{"compound": "Ca2Pt8P", "space_group": "Amm2, no. 38", "method": "r2SCAN", "volume [Å³ per atom]": 18.0}
{"compound": "ErB2C2", "space_group": "P4/mbm, no. 127", "method": "r2SCAN", "states at the Fermi level per eV per atom of its element (Er 5d)": 0.47, "states at the Fermi level per eV per atom of its element (B 2p)": 0.092, "states at the Fermi level per eV per atom of its element (C 2p)": 0.063}